Calculated properties

1. GeSi₄C₅ (space group I4̄): PET-OMat-S (machine-learned potential) formation energy from the elements -0.14 eV/atom
2. TaNiSi (tantalum nickel silicide) (space group F4̄3m): LAK formation energy from the elements -0.25 eV/atom
3. Pt-Cu-Al compound Pt₃CuAl₄ (space group R3): MACE-MPA-0 (machine-learned potential) formation energy from the elements -0.87 eV/atom
4. CoNi₄Si₁₀ (cobalt nickel silicide) (space group I4/mmm): DFT (PBE) formation energy from the elements -0.39 eV/atom
5. Ni-Ru compound NiRu (space group P4/mmm): MACE-MPA-0 (machine-learned potential) formation energy from the elements 0.18 eV/atom
6. WTaSe₃Te (space group Imm2): DFT (PBE) (remark: doubtful: it includes the strain energy of another functional's geometry) formation energy from the elements -0.53 eV/atom
7. VReS₃Se (space group P3m1): rSCAN (remark: doubtful: it includes the strain energy of another functional's geometry) formation energy from the elements -0.64 eV/atom
8. Li-Hg-Al compound LiHg₂Al₂ (space group P4/nmm): DFT (PBEsol) formation energy from the elements -0.03 eV/atom
9. Sr2IrVO6 (space group I4/m): DFT (PBE) formation energy from the elements -2.17 eV/atom
10. W₂SSe₃ (space group P3̄m1), ordered P3̄m1 structure with 20% unlike-atom pairs: SCAN (remark: doubtful: it includes the strain energy of another functional's geometry) formation energy from the elements -0.59 eV/atom
11. Au-Cu-Sn compound Au₃Cu₅Sn₈ (space group P3̄m1): PW91 (remark: doubtful: it includes the strain energy of another functional's geometry) formation energy from the elements -0.08 eV/atom
12. SbGaNAs (space group R3m): DFT (PBEsol) formation energy from the elements 0.15 eV/atom
13. Ta₂NbN₃ (tantalum niobium nitride) (space group P6̄2m): DFT-LDA (remark: doubtful: it includes the strain energy of another functional's geometry) formation energy from the elements -1.62 eV/atom
14. Cs₂PbGeBr₆ (space group Fm3̄m): r2SCAN meta-GGA formation energy from the elements -1.46 eV/atom
15. alpha-quartz SiO₂ (space group P3₁21): PBE+D3(BJ) formation energy from the elements -2.83 eV/atom; vs measured: formation enthalpy = -910.7 kJ/mol (alpha quartz, single crystal, 298.15 K)
16. La-Co compound La₃Co₂ (space group R3̄): LAK (remark: doubtful: it includes the strain energy of another functional's geometry) formation energy from the elements 0.26 eV/atom
17. Ir3Ge7-type Mo₃Sb₇: revTPSS (remark: doubtful: it includes the strain energy of another functional's geometry) formation energy from the elements -0.09 eV/atom
18. InGaAl₂P₄ (indium gallium aluminum phosphide) (space group P3m1): DFT (PBEsol) formation energy from the elements -0.41 eV/atom
19. In-Cu compound InCu₂ (space group P3̄m1): DFT (PBE) formation energy from the elements 0.23 eV/atom; vs measured: InCu2 (η, P63/mmc): formation enthalpy = -24 kJ/mol
20. Zr₃SnO₈ (zirconium tin oxide) (space group Immm): DFT (PBEsol) formation energy from the elements -3.00 eV/atom
21. Sn3N4 (space group I-43d): DFT (PBEsol) formation energy from the elements 0.21 eV/atom
22. HfTiMo2Si4 (space group Pmm2): DFT (PBE) formation energy from the elements -0.34 eV/atom
23. InGa2AlSb4 (space group Cm): DFT-LDA (remark: doubtful: it includes the strain energy of another functional's geometry) formation energy from the elements -0.10 eV/atom
24. Y₂ScInN₄ (yttrium scandium indium nitride) (space group Cmme): rSCAN (remark: doubtful: it includes the strain energy of another functional's geometry) formation energy from the elements -1.50 eV/atom
25. Cs4Cu6Te5 (space group P31m): DFT (PBE) formation energy from the elements -0.43 eV/atom
26. BaSi₂ (barium silicide) (space group P6/mmm): r2SCAN meta-GGA formation energy from the elements -0.39 eV/atom; vs measured: BaSi2 (Pnma): formation enthalpy = -36.6 kcal/mol (298 K)
27. ZrSi₃CGe₃ (space group Pmm2): PET-OMat-S (machine-learned potential) formation energy from the elements 0.09 eV/atom
28. Pb2CGe (space group P3m1): optB88-vdW (remark: doubtful: it includes the strain energy of another functional's geometry) formation energy from the elements 1.01 eV/atom
29. K₂SbNbO₆ (space group P4/mmm): MACE-MPA-0 (machine-learned potential) formation energy from the elements -2.13 eV/atom
30. TaSi₄C₃Ge₂ (space group R3m): optB88-vdW formation energy from the elements 0.11 eV/atom
31. CdBeSSe (space group P3m1): PET-MAD-S 1.6+D3(BJ) (machine-learned potential) formation energy from the elements -0.77 eV/atom
32. Sn6C5Ge (space group P3m1): rev-vdW-DF2 formation energy from the elements 0.76 eV/atom